Computed values

According to LAK on r²SCAN geometries, tungsten-doped c-SrTiO3 (Pm-3m) (W on 12.5% of Ti sites, 2.1×10²¹ W atoms per cm³) (periodic dopants in the neutral charge state, lattice vectors of the r2SCAN-relaxed undoped host, spin-orbit effects omitted) (remark: not checked against measurements) has a n/N_D of 2. According to r2SCAN meta-GGA, Ge-doped BAs (F-43m, 6.25% of B sites substituted, 2.3×10²¹ cm⁻³) (periodic dopants in the neutral charge state, lattice vectors of the r2SCAN-relaxed undoped host, spin-orbit effects omitted) (remark: not checked against measurements) has a n/N_D of 1. According to r2SCAN meta-GGA, Zn2SnO4 (P4122), with 6.25% of Zn replaced by In (1.5 × 10^21 cm^-3) (dopants: neutral and periodic, site neighbors: 6 O, lattice: undoped r2SCAN, site symmetry: 2, SOC: off) (remark: not checked against measurements; another form is close in energy, and other methods may prefer it) has a n/N_D of 1. At the LAK on r²SCAN geometries level, Sn-doped BAs (F-43m, 3.12% of B sites substituted, 1.1×10²¹ cm⁻³) (periodic dopants in the neutral charge state, lattice vectors of the r2SCAN-relaxed undoped host, spin-orbit effects omitted) (remark: not checked against measurements) shows a n/N_D of 1. According to LAK on r²SCAN geometries, Zn2SnO4 (P4122) with substitutional Sb_Zn on 3.12% of Zn sites, 7.7×10²⁰ /cm³ (dopants: neutral and periodic, site neighbors: 4 O, lattice: undoped r2SCAN, site symmetry: 2, SOC: off) (remark: not checked against measurements; one dopant per cell can't show mixed charge states) has a n/N_D of 1. At the r2SCAN meta-GGA level, GaSb (F-43m) at a substitutional Ge doping level of 2.7×10²⁰ cm⁻³ (Ga-site dopant fraction x = 1.56%) (periodically repeated neutral impurity, at the pure host's r2SCAN+rVV10 lattice constants, SOC not included) (remark: not checked against measurements) shows a n/N_D of 1. According to HSE06 on r²SCAN geometries, MgZnO2 (Pmc21) with 6.25% of the Zn sites occupied by Ga (1.3×10²¹ cm⁻³) (non-SOC calculation, ordered alloy host at its undoped r2SCAN lattice constants, periodic neutral impurity array) (remark: not checked against measurements) has a n/N_D of 1 and a theoretical energy gap of the pure host crystal of 3.844 eV. According to r2SCAN meta-GGA, Nb-doped InGaZnO4 (R3m, 4% of Ga sites, 4.9×10²⁰ cm⁻³) (layered Ga/Zn ordering, periodically repeated neutral impurities of C_s symmetry, r2SCAN lattice of the pure host crystal, spin-orbit coupling not included) (remark: not checked against measurements) has a n/N_D of 2.